Simulation summary

Calculations on a (010)-oriented surface of WMo3 in Cmmm (film 11.1 angstroms in thickness) with WC (remark: doubtful: it includes the strain energy of another functional's geometry) yield a specific surface energy of 3.28 J m⁻².
With r²SCAN, we obtain for a (010)-oriented surface of Pb3Sn2S5 in C2/m (film 5.8 angstroms in thickness) a specific surface energy of 0.07 J m⁻².
With PET-OMat-S (machine-learned potential), we obtain for a (010)-oriented surface of PtNiSi2 in Pmc21 (film 17.3 angstroms in thickness) a specific surface energy of 1.83 J m⁻².
With AM05, we obtain for the (001) surface of rock-salt TiN in Fm-3m (6.3 Å film) (remark: doubtful: it includes the strain energy of another functional's geometry) a specific surface energy of 1.46 J m⁻².
Calculations on a (10-10)-oriented surface of MgLiP in P-62m (film 11.3 angstroms in thickness) with PET-OMat-S+D3(BJ) (machine-learned potential) yield a specific surface energy of 1.35 J m⁻².
Calculations on a (11-20)-oriented surface of Li4SSe in R-3m (film 4.2 angstroms in thickness) with GGA-PBE yield a specific surface energy of 0.41 J m⁻².
Calculations on a (11-20)-oriented surface of TiHfCN in R3m (film 6.3 angstroms in thickness) with GGA-PBEsol yield a specific surface energy of 3.35 J m⁻².
With GGA-PBE, we obtain for the (001) surface of HfTa2C3 in Immm (9.6 Å film) a specific surface energy of 3.64 J m⁻².
Calculations on the (110) surface of zinc-blende GaP in F-43m (7.8 Å film) with WC (remark: doubtful: it includes the strain energy of another functional's geometry) yield a specific surface energy of 0.89 J m⁻². In experiments on it, the surface energy is 1.9 J/m² (zinc-blende, (110) face).
Calculations on a (001)-oriented surface of CrB-type VB in Cmcm (film 5.9 angstroms in thickness) with GGA-PBEsol (remark: doubtful: it includes the strain energy of another functional's geometry) yield a specific surface energy of 4.23 J m⁻².
With DFT-LDA, we obtain for a (010)-oriented surface of TaMo4 in Fmmm (film 6.7 angstroms in thickness) a specific surface energy of 3.21 J m⁻².
Calculations on a (001)-oriented surface of PbHfO3 in Pnma (film 5.8 angstroms in thickness) with GGA-PBEsol yield a specific surface energy of 0.79 J m⁻².
With MACE-MPA-0 (machine-learned potential), we obtain for the (010) surface of In2O3 in Pbcn (8.3 Å film) a specific surface energy of 1.28 J m⁻².
With PBE+D3(BJ), we obtain for the (110) surface of stishovite (SiO2) in P42/mnm (14.8 Å film) a specific surface energy of 1.67 J m⁻². Measurements on SiO2 (amorphous) find a mean surface energy of 0.26 J/m² (296 K, total surface energy, anhydrous, heat of solution).
With GGA-PBEsol, we obtain for a (11-20)-oriented surface of ZrNbCN in R3m (film 6.4 angstroms in thickness) a specific surface energy of 3.06 J m⁻².
With GGA-PBE, we obtain for a (110)-oriented surface of NaH in Fm-3m (film 5.1 angstroms in thickness) a specific surface energy of 0.48 J m⁻².
With GGA-PBEsol, we obtain for a (11-20)-oriented surface of InNbSi2 in R3m (film 5.2 angstroms in thickness) a specific surface energy of 1.06 J m⁻².
Calculations on the (11-20) surface of MgPtO2 in R-3m (8.9 Å film) with WC (remark: doubtful: it includes the strain energy of another functional's geometry) yield a specific surface energy of 1.18 J m⁻².
Calculations on a (110)-oriented surface of CoPd2Ni in Pmm2 (film 10.6 angstroms in thickness) with SevenNet-l3i5 (machine-learned potential) yield a specific surface energy of 1.28 J m⁻².
Calculations on a (100)-oriented surface of SbSe3 in P4/mmm (film 8.7 angstroms in thickness) with r²SCAN (remark: doubtful: it includes the strain energy of another functional's geometry) yield a specific surface energy of 0.06 J m⁻².
With MACE-MPA-0 (machine-learned potential), we obtain for a (11-20)-oriented surface of In3Ga2P3As2 in R3m (film 4.1 angstroms in thickness) a specific surface energy of 0.47 J m⁻².
With PET-OMat-S (machine-learned potential), we obtain for the (110) surface of NbRh in P4/mmm (10.0 Å film) a specific surface energy of 2.27 J m⁻².
Calculations on the (010) surface of VSi in Amm2 (7.5 Å film) with revPBE (remark: doubtful: it includes the strain energy of another functional's geometry) yield a specific surface energy of 1.96 J m⁻².
With GGA-PBEsol, we obtain for a (11-20)-oriented surface of RbYS2 in R-3m (film 6.1 angstroms in thickness) a specific surface energy of 0.78 J m⁻².
Calculations on a (11-20)-oriented surface of YAl3N4 in P3m1 (film 8.2 angstroms in thickness) with GGA-PBE yield a specific surface energy of 1.09 J m⁻².
With PET-OMAD-S (machine-learned potential), we obtain for the (100) surface of In5P3Sb2 in Imm2 (6.5 Å film) a specific surface energy of 0.56 J m⁻².
Calculations on a (110)-oriented surface of TiZrCN in P4/mmm (film 11.2 angstroms in thickness) with r²SCAN yield a specific surface energy of 1.34 J m⁻².
With GGA-PBE, we obtain for a (110)-oriented surface of coloradoite (HgTe) (film 6.9 angstroms in thickness) (remark: doubtful: it includes the strain energy of another functional's geometry) a specific surface energy of 0.14 J m⁻².
Calculations on a (100)-oriented surface of VTiO4 in Cmmm (film 9.8 angstroms in thickness) with PET-OMat-S (machine-learned potential) yield a specific surface energy of 0.71 J m⁻².
Calculations on a (001)-oriented surface of α-Ta (film 6.6 angstroms in thickness) with GGA-PBE (remark: doubtful: it includes the strain energy of another functional's geometry) yield a specific surface energy of 2.75 J m⁻². Measurements on Ta (Im-3m) find a mean surface energy of 2.5 J/m² (solid-vapor, at the melting point).
With PBEsol+D3, we obtain for a (11-20)-oriented surface of MgZnNF in P-6m2 (film 5.3 angstroms in thickness) (remark: doubtful: it includes the strain energy of another functional's geometry) a specific surface energy of 0.96 J m⁻².
Calculations on a (010)-oriented surface of Pt2AgCu4Al3 in Cm (film 8.4 angstroms in thickness) with GGA-PBEsol (remark: doubtful: it includes the strain energy of another functional's geometry) yield a specific surface energy of 1.62 J m⁻².